Calculated properties

* bare amorphous HfO2, Hf atom (in Cl3Hf; bonded to 3 Cl, and to 2 O of the surface) of reacted HfCl4 (split into Cl3Hf (on Hf and O) and Cl (on Hf)), coverage 0.84 per nm²: r2SCAN+rVV10 (remark: one small patch, and a learned potential made the glass; other products may be lower) shortest bond length Hf-Cl 2.34 Å, longest bond length Hf-Cl 2.52 Å, shortest bond length Hf-O (to the surface) 1.94 Å, longest bond length Hf-O (to the surface) 2.15 Å, height above the adsorbate-free surface's top heavy atom 0.7 Å
* 4H-SiC (P63mc, No. 186), defect pair of a N interstitial defect and a N interstitial defect, most stable configuration of each charge state: HSE06 (remark: not checked against measurements) lowest principal value of the elastic dipole (positive if it expands the crystal) (charge -2, Fermi level at the valence band top) 16.5 eV, middle principal value of the elastic dipole (positive if it expands the crystal) (charge -2, Fermi level at the valence band top) 19.8 eV, highest principal value of the elastic dipole (positive if it expands the crystal) (charge -2, Fermi level at the valence band top) 46.0 eV